Simulation summary

Q: What does GGA-PBEsol give for Sc2AlN3 (space group Immm) (-3% biaxial strain in the (001) plane)?
A: The frequency of the lowest Γ-point optical mode (negative values denote imaginary frequencies) is 231.7 1/cm.

Q: What does GGA-PBE give for GaAlP2 (space group R3m)?
A: The frequency of the lowest Γ-point optical mode (negative values denote imaginary frequencies) is 93.57 1/cm.